Simulation summary

Formula	System	Method	Remark	Result
a-HfO2 with a surface OH coverage of 6.7 per nm²	reaction O-H* + HfCl4 → O-HfCl3* + HCl at a full inhibitor layer of HCOOH (bound by HCOOH + OH* → CHO2* + H2O; 6.7 per nm²), less one molecule per cell,, 1.19 nm² supercell	ωB97M-V//r2SCAN+rVV10	not checked against measurements; from a constrained structure, not a true saddle; one patch of a glass that a learned potential made	energy of the transition state with respect to the separated reactants 0.81 eV; activation barrier from the adsorbed state 2.19 eV; TS energy on the inhibited surface relative to that on the uninhibited surface, each at its best site 2.42 eV
SiOCH, modeled as methylated amorphous SiO2 with 2.8 Si-CH3 and 1.4 OH per nm²	reaction O-H* + Ru(tmm)(CO)3 → O-Ru(CO)3(tmm·H)* (Ru(tmm)(CO)3 = tricarbonyl(trimethylenemethane)ruthenium) at a full inhibitor layer of (dimethylamino)dimethyl(octyl)silane (bound by SiMe2(nOct)(NMe2) + H* → SiC10H23* + C2H7N; 0.7 per nm²), 1.45 nm² supercell	HSE06-D3(BJ)//r2SCAN+rVV10	not checked against measurements; one patch of a glass that a learned potential made; the slab may have a lower form	energy of the transition state with respect to the separated reactants 2.25 eV; activation barrier from the adsorbed state 2.83 eV; TS energy on the inhibited surface relative to that on the uninhibited surface, each at its best site 1.81 eV; energy change of reaction from isolated reactants to adsorbed products 1.41 eV
amorphous Si3N4 with 4.3 NH2 and 4.3 NH per nm²	reaction [C2H3O2]* + Mo(CO)6 → [C2H3O2]Mo(CO)5* + CO at a full inhibitor layer of acetic acid (bound by AcOH + NH2* → C2H3O2* + NH3; 4.3 per nm²), less one molecule per cell,, 1.16 nm² cell	r2SCAN+rVV10	not checked against measurements; its edge-sharing tetrahedra may be unusually reactive; one patch of a glass that a learned potential made; the slab has a lower form	energy of the transition state with respect to the separated reactants 0.57 eV; activation barrier from the adsorbed state 1.20 eV; energy change of reaction from isolated reactants to adsorbed products 0.03 eV; overall reaction energy, separated reactants to separated products 0.20 eV
W(110) (clean surface)	reaction [S]* + Ru(tmm)(CO)3 → [S]Ru(tmm)(CO)2* + CO (Ru(tmm)(CO)3 = tricarbonyl(trimethylenemethane)ruthenium) at a full inhibitor layer of butanethiol (bound by BuSH → C4H9* + S* + ½ H2; 2.7 per nm²), less one molecule per cell,, 1.48 nm² supercell	r2SCAN+rVV10	not checked against measurements; a lower path may exist; the top may be a constrained point on the way into the layer	energy of the transition state with respect to the separated reactants -0.57 eV
Cu(111) (clean surface)	reaction Ru(tmm)(CO)3 → Ru(tmm)(CO)2* + CO* (Ru(tmm)(CO)3 = tricarbonyl(trimethylenemethane)ruthenium) at a full inhibitor layer of pyridine (bound by pyridine → C5H4N* + ½ H2; 4.7 per nm²), less one molecule per cell,, 1.48 nm² supercell	r2SCAN+rVV10	not checked against measurements; an unconfirmed saddle; the inhibitors move aside, over an unknown barrier	energy of the transition state with respect to the separated reactants 0.97 eV; activation barrier from the adsorbed state 1.56 eV; TS energy on the inhibited surface relative to that on the uninhibited surface, each at its best site 1.72 eV
BPSG dielectric containing three boron and two phosphorus atoms per 14 silicon atoms (represented by Si28B6P4O75)	reaction P-O + H2 → P-H + H-O of one molecule with one P-O bond, mean of representative bonds, n = 3	PBE0-D3(BJ) on r2SCAN+rVV10 geometries	barely checked against measurements; the glass is a bond-switching model; probably about 0.2 eV too low, to judge by coupled cluster on molecules; the H passes by way of another atom; at some sites a higher saddle may lie on the way	barrier height ΔE‡ relative to the infinitely separated molecule and glass 2.12 eV; activation barrier ΔE‡ referenced to the molecule's most stable precursor state at the bond 2.12 eV
a-Al2O3 with a surface OH coverage of 7.2 per nm²	reaction [C2H5O]* + Hf(NMe2)4 → NMe2* + [C2H5O]Hf(NMe2)3 (Hf(NMe2)4 = tetrakis(dimethylamido)hafnium) at a full inhibitor layer of ethanol (bound by EtOH + OH* → C2H5O* + H2O; 5.4 per nm²), 1.11 nm² supercell	ωB97M-V//r2SCAN+rVV10	not checked against measurements; from a constrained structure, not a true saddle; one patch of a glass that a learned potential made; the products lie above the transition state; the slab has a lower form	energy of the transition state with respect to the separated reactants 0.03 eV
TiN (100), bare	reaction RuO4 → RuO3* + O* at a full inhibitor layer of benzenethiol (bound by PhSH → C6H5S* + ½ H2; 2.8 per nm²), less one molecule per cell,, 1.78 nm² supercell	rev-vdW-DF2//r2SCAN+rVV10	not checked against measurements; from a constrained structure, not a true saddle; the inhibitors move aside, over an unknown barrier	energy of the transition state with respect to the separated reactants -6.21 eV; TS energy on the inhibited surface relative to that on the uninhibited surface, each at its best site -0.59 eV
hydrogenated amorphous silicon carbon nitride (SiCN:H) with 21 at.% H (model composition Si46N32C26H28)	reaction Si-H + NH3 → Si-NH2 + H2 of one molecule with one Si-H bond, at one Si–H bond of length 1.49 Å chosen for a low saddle-point energy, with nearest neighbours 1 H and 3 C for the attacked atom and 1 Si for the leaving atom	r2SCAN on r2SCAN+rVV10 geometries	barely checked against measurements; the glass is a bond-switching model; other bonds change too; this glass's gap and easiest reactions may be those of defects; probably about 0.2 eV too low, to judge by coupled cluster on molecules; the highest of 2 saddles	barrier height ΔE‡ relative to the infinitely separated molecule and glass 1.18 eV; activation barrier ΔE‡ referenced to the molecule's most stable precursor state at the bond 1.32 eV
hydrogenated silicon nitride glass (SiN:H, H atomic fraction 20%) represented by Si44N62H26	reaction Si-H + NH3 → Si-NH2 + H2 of one molecule with one Si-H bond, at one 1.49 Å Si–H bond selected for a low product energy, attacked Si coordinated by 1 H and 3 N, leaving H by 1 Si	PBE0-D3(BJ) on r2SCAN+rVV10 geometries	barely checked against measurements; the glass is a bond-switching model; probably about 0.2 eV too low, to judge by coupled cluster on molecules	barrier height ΔE‡ relative to the infinitely separated molecule and glass 1.95 eV; activation barrier ΔE‡ referenced to the molecule's most stable precursor state at the bond 2.65 eV
clean (001) surface of C54-TiSi2	reaction Ru(tmm)(CO)3 → Ru(CO)3* + tmm* (Ru(tmm)(CO)3 = tricarbonyl(trimethylenemethane)ruthenium) at a full inhibitor layer of pyridine (bound by pyridine → C5H4N* + H*; 3.8 per nm²), less one molecule per cell,, 1.57 nm² supercell	rev-vdW-DF2//r2SCAN+rVV10	not checked against measurements; from a constrained structure, not a true saddle; the inhibitors move aside, over an unknown barrier; the slab has a lower form; the true top may be higher	energy of the transition state with respect to the separated reactants 1.09 eV; activation barrier from the adsorbed state 1.66 eV; TS energy on the inhibited surface relative to that on the uninhibited surface, each at its best site 3.54 eV
amorphous Ta2O5 with 4.7 OH per nm²	reaction O-H* + MoCl5 → O-MoCl4* + HCl at a full inhibitor layer of acetic acid (bound by AcOH + OH* → C2H3O2* + H2O; 3.9 per nm²), less one molecule per cell,, 1.27 nm² cell	HSE06-D3(BJ)//r2SCAN+rVV10	not checked against measurements; one patch of a glass that a learned potential made; the slab has a lower form	energy of the transition state with respect to the separated reactants -0.87 eV; activation barrier from the adsorbed state 0.95 eV; TS energy on the inhibited surface relative to that on the uninhibited surface, each at its best site 1.59 eV; energy change of reaction from isolated reactants to adsorbed products -1.97 eV; overall reaction energy, separated reactants to separated products -1.65 eV